The mean spectrum of 8 random O atoms in a-In-Ga-O (cation ratio In:Ga = 1:5) (defect-free quenched configuration #8, spectral broadening 1 eV, measured ZnO peak used as the energy calibration standard) was studied in r2SCAN with a full core hole (remark: not checked against measurements; a learned potential made the glass), where its peak cross-section of the O K-edge absorption (the only peak) equals 1.10 Mb.
An O atom (neighbours Ga at 1.88 Å (which has 4 O), Ga at 1.89 Å (5 O), Ga at 1.93 Å (5 O)) in low-density amorphous InGaZnO4 (5.53 g/cm³) (defect-free quenched configuration #7, spectral broadening 1 eV, measured ZnO peak used as the energy calibration standard) was studied in r2SCAN with a full core hole (remark: not checked against measurements; a learned potential made the glass), where its peak cross-section of the O K-edge absorption (1st of 2 peaks) equals 1.31 Mb and its peak cross-section of the O K-edge absorption (2nd of 2 peaks) equals 0.78 Mb.
An O atom (neighbours Ga at 1.84 Å (which has 4 O), Ga at 1.85 Å (4 O), Ga at 2.15 Å (5 O)) in amorphous Ga-Zn oxide (Ga:Zn = 5:1) (defect-free, quenched sample 1, 1 eV broadening, energy scale calibrated to ZnO's measured peak) was studied in r2SCAN with half a core hole (remark: not checked against measurements; a learned potential made the glass), where its peak cross-section of the O K-edge absorption (1st of 4 peaks) equals 1.09 Mb, its peak cross-section of the O K-edge absorption (2nd of 4 peaks) equals 1.14 Mb, its peak cross-section of the O K-edge absorption (3rd of 4 peaks) equals 0.95 Mb and its peak cross-section of the O K-edge absorption (4th of 4 peaks) equals 0.54 Mb.
An O atom (neighbours Ga at 1.87 Å (which has 4 O), Zn at 1.97 Å (4 O), Zn at 2.00 Å (4 O), Zn at 2.17 Å (4 O)) in amorphous Ga-Zn oxide (Ga:Zn = 1:2) (defect-free, quenched sample 1, 1 eV broadening, energy scale calibrated to ZnO's measured peak) was studied in LAK with a full core hole on r2SCAN geometries (remark: not checked against measurements; a learned potential made the glass), where its peak cross-section of the O K-edge absorption (1st of 3 peaks) equals 1.24 Mb, its peak cross-section of the O K-edge absorption (2nd of 3 peaks) equals 0.64 Mb and its peak cross-section of the O K-edge absorption (3rd of 3 peaks) equals 0.49 Mb.
Within r2SCAN with a full core hole, an O atom (of a hydroxyl; neighbours In at 2.26 Å (which has 6 O), In at 2.30 Å (5 O), In at 2.33 Å (6 O); H at 1.007 Å; 1.01 Å from the defect) at interstitial H (charge +1; as a hydroxyl; nearest metals In at 2.6 Å, In at 2.7 Å, In at 2.8 Å, In at 2.9 Å and In at 3.0 Å) in a-In-Zn-O (cation ratio In:Zn = 5:1) (1 eV line broadening, absolute energy scale set by the measured peak of ZnO) (remark: not checked against measurements; a learned potential made the glass) is found to have a peak cross-section of the O K-edge absorption (1st of 3 peaks) of 0.85 Mb, a peak cross-section of the O K-edge absorption (2nd of 3 peaks) of 1.25 Mb and a peak cross-section of the O K-edge absorption (3rd of 3 peaks) of 0.35 Mb.
An O atom (neighbours Ga at 1.91 Å (which has 5 O), In at 2.06 Å (6 O), In at 2.14 Å (6 O)) in amorphous In-Ga oxide (In:Ga = 2:1) (defect-free, quenched sample 7, 1 eV broadening, energy scale calibrated to ZnO's measured peak) was studied in LAK with a full core hole on r2SCAN geometries (remark: not checked against measurements; a learned potential made the glass), where its peak cross-section of the O K-edge absorption (1st of 3 peaks) equals 1.06 Mb, its peak cross-section of the O K-edge absorption (2nd of 3 peaks) equals 0.65 Mb and its peak cross-section of the O K-edge absorption (3rd of 3 peaks) equals 0.66 Mb.